First-principles data

formula	system	method	remark	result
Bi_5 on H-terminated Si(100)-(2×1), one H per dimer atom	most stable structure located, not reacted with the substrate	r2SCAN+rVV10	this method missed its lab check; rests on an intact structure that is metastable against reacting with the surface	binding energy per atom against isolated adatoms (positive if bound) 1.71 eV; energy to detach one atom as an isolated adatom 1.30 eV; energy to split into adsorbed clusters of 3 and 2 atoms 2.43 eV
a 2-atom Au cluster on TiN(111), with a full layer of O in the places of the next N	lowest form found, unreacted with the surface	r2SCAN+rVV10	this method missed its lab check; rests on an intact structure that is metastable against reacting with the surface; an idealized termination	binding energy per atom against isolated adatoms (positive if bound) 1.14 eV; energy to detach one atom as an isolated adatom 2.28 eV